Simulation summary

Fe5Co4Ge in No. 12, (100)-oriented surface by RPBE → Ead of H using RPBE -0.388 eV
L10 MnPd in P4/mmm, (101) surface by RPBE → Ead of H using RPBE -0.26 eV, Ead of S using RPBE -1.635 eV, hydrogen adsorption energy minus sulfur adsorption energy calculated with the RPBE functional 1.38 eV
Fe3InGe2 in P6/mmm, (0001) surface by RPBE → Ead of H using RPBE -0.71 eV, OH adsorption energy (RPBE) -0.23 eV, RPBE adsorption energy of H relative to that of OH -0.48 eV
GdRhIn2 in No. 63, (010)-oriented surface by RPBE → Ead of H using RPBE -0.01 eV, CH3 adsorption energy (RPBE) 0.86 eV, RPBE adsorption energy of H relative to that of CH3 -0.87 eV
Pt7ZnGe2 in I4/mmm, (116) surface, slab: large by RPBE → Ead of H using RPBE -0.48 eV, OOH adsorption energy (RPBE) 3.71 eV, RPBE adsorption energy of H relative to that of OOH -4.18 eV
ZrCuSiAs in P4/nmm, (001) surface by RPBE → Ead of H using RPBE -0.40 eV, Ead of S using RPBE -1.49 eV, hydrogen adsorption energy minus sulfur adsorption energy calculated with the RPBE functional 1.10 eV
Fe5Si2B in No. 140, (001)-oriented surface by RPBE → Ead of H using RPBE -0.285 eV
WIrB4 in No. 187, (10-10)-oriented surface by RPBE → Ead of H using RPBE -1.04 eV, Ead of O using RPBE -1.01 eV, hydrogen adsorption energy minus oxygen adsorption energy calculated with the RPBE functional -0.03 eV
B82-Zr2Al in No. 194, (11-20)-oriented surface by RPBE → Ead of H using RPBE -1.069 eV
Mn3Ga2Al2 in No. 12, (112)-oriented surface by RPBE → Ead of H using RPBE -0.28 eV, Ead of S using RPBE -1.38 eV, hydrogen adsorption energy minus sulfur adsorption energy calculated with the RPBE functional 1.10 eV
MnCo5Ge3 in P63/mcm, (10-10) surface by RPBE → Ead of H using RPBE -0.44 eV, OH adsorption energy (RPBE) 0.19 eV, RPBE adsorption energy of H relative to that of OH -0.62 eV
TiWRe2 in No. 225, (110)-oriented surface by RPBE → Ead of H using RPBE -0.81 eV, Ead of Cl using RPBE -1.64 eV, hydrogen adsorption energy minus chlorine adsorption energy calculated with the RPBE functional 0.84 eV
Cu15Ge4 in No. 220, (111)-oriented surface by RPBE → Ead of H using RPBE -0.26 eV, OH adsorption energy (RPBE) 0.07 eV, RPBE adsorption energy of H relative to that of OH -0.33 eV
Sr2Cu3O5 in No. 65, (111)-oriented surface by RPBE → Ead of H using RPBE -1.65 eV, CH3 adsorption energy (RPBE) -0.28 eV, RPBE adsorption energy of H relative to that of CH3 -1.36 eV
Cu3AsTe4 in No. 121 by RPBE (remark: relaxed again to a volume 9% larger than its try's) → Ead of H using RPBE -0.10 eV
TiW7 in No. 229, (110)-oriented surface by RPBE → Ead of H using RPBE -0.81 eV, OH adsorption energy (RPBE) -1.274 eV, RPBE adsorption energy of H relative to that of OH 0.47 eV
LaPd2Ge2 in I4/mmm, (103) surface by RPBE → Ead of H using RPBE 0.051 eV, CO adsorption energy (RPBE) -0.52 eV, RPBE adsorption energy of H relative to that of CO 0.57 eV
Mn2ZnN in No. 63, (001)-oriented surface by RPBE → Ead of H using RPBE -0.12 eV
Ru2TaIn in P4/mmm, (001) surface by RPBE → Ead of H using RPBE -0.42 eV
Cu2SnTe2Se in No. 44 by RPBE (remark: +0.07 eV on another face) → Ead of H using RPBE 0.49 eV
K2SnS2 in P21/c, (11-1) surface by RPBE (remark: relaxed again to a b axis 9% longer than its try's) → Ead of H using RPBE 0.98 eV
CaZr2Ir2 in No. 139, (001)-oriented surface by RPBE → Ead of H using RPBE -0.541 eV
Ni5Si2 in No. 123, (112)-oriented surface by RPBE → Ead of H using RPBE -0.78 eV, OH adsorption energy (RPBE) -0.27 eV, RPBE adsorption energy of H relative to that of OH -0.51 eV
ZrNi2Si2 in No. 139, (001)-oriented surface, slab: large by RPBE → Ead of H using RPBE -0.52 eV